BaY3Al8 [P3m1] | LDA (remark: doubtful: it includes the strain energy of another functional's geometry) | energy of formation: -0.42 eV per atom
AgAsSe [Pnma] | PET-MAD-S 1.6 (machine-learned potential) | energy of formation: -0.08 eV per atom
Sr2SiSe5 [Cm] | LDA | energy of formation: -1.13 eV per atom
YTl2BiS4 [P2/m] | LDA (remark: doubtful: it includes the strain energy of another functional's geometry) | energy of formation: -1.01 eV per atom
Cs3BS2O [Pm] | HSE06 (remark: doubtful: it includes the strain energy of another functional's geometry) | energy of formation: -1.40 eV per atom
Pb$_{2}$Mn$_{2}$S$_{3}$Te [Pm] | LDA (remark: not the ground state; doubtful: it includes the strain energy of another functional's geometry) | energy of formation: -0.15 eV per atom
Ca2La4Sn2AsN [I4/mmm] | r²SCAN | energy of formation: -1.01 eV per atom
LuRhAu$_{2}$ [P4/mmm] | LDA | energy of formation: -0.75 eV per atom
TiZrSnC [P$\bar{6}$m2] | HSE06 | energy of formation: -0.86 eV per atom
TaNb$_{5}$N$_{3}$ [Cm] | r2SCAN+SOC | energy of formation: -1.05 eV per atom
ScNi4Zn [F-43m] | SevenNet-0 (machine-learned potential) | energy of formation: -0.40 eV per atom
ordered LaSb$_{0.5}$As$_{0.5}$ [R$\bar{3}$m] | rMS-RPBEl | energy of formation: -1.45 eV per atom
ScHfP$_{2}$ [P4/mmm] | r²SCAN | energy of formation: -1.58 eV per atom
HfAu [P4/nmm] | HSE06 | energy of formation: -0.56 eV per atom
CaSrSTe [R3m] | optPBE-vdW | energy of formation: -2.03 eV per atom
NaIrSe$_{2}$ [P$\bar{3}$m1] | PET-OMat-S (machine-learned potential) | energy of formation: -0.61 eV per atom
half-Heusler TaRuSb | r²SCAN | energy of formation: -0.46 eV per atom
Ti2SiGe [Amm2] | GGA-PBEsol | energy of formation: -0.75 eV per atom
Sc$_{3}$AgGa$_{2}$ [P4/mmm] | PET-OMat-S (machine-learned potential) (remark: doubtful: it relaxed to a cell whose proportions differ from the given one's by over 8%) | energy of formation: -0.50 eV per atom
BaAgI$_{5}$Br [P1] | MS-PBEl (remark: doubtful: it includes the strain energy of another functional's geometry) | energy of formation: -0.76 eV per atom
ScRbO$_{2}$ [P6$_{3}$/mmc] | GGA-PBEsol | energy of formation: -2.50 eV per atom
anti-ThCr2Si2-type Er$_{2}$BiO$_{2}$ | r²SCAN | energy of formation: -2.58 eV per atom
Mo3WIr2Ni2 [Fmm2] | GGA-PBEsol | energy of formation: -0.15 eV per atom
Mg4IrPdIn2 [P-6m2] | HSE06 | energy of formation: -0.46 eV per atom
Zr$_{2}$WC$_{2}$ [R3m] | PET-OMat-S (machine-learned potential) | energy of formation: -0.59 eV per atom
La$_{2}$RuPd [P4/mmm] | HSE06 (remark: doubtful: it includes the strain energy of another functional's geometry) | energy of formation: -0.58 eV per atom
TiPtAu$_{2}$ [P4/mmm] | r²SCAN | energy of formation: -0.33 eV per atom
Nb$_{2}$Pt [I4/mcm] | PET-MAD-S 1.6 (machine-learned potential) | energy of formation: -0.48 eV per atom
TiGe [P6$_{3}$/mmc] | r²SCAN | energy of formation: -0.50 eV per atom
In$_{4}$Al$_{2}$N$_{5}$As [P3m1] | PET-MAD-S 1.6 (machine-learned potential) | energy of formation: -0.37 eV per atom
Zn$_{2}$CdO$_{3}$ [Immm] | GGA-PBEsol | energy of formation: -1.21 eV per atom
Mg$_{6}$ZnO$_{7}$ [I4/mmm] | GGA-PBEsol | energy of formation: -2.62 eV per atom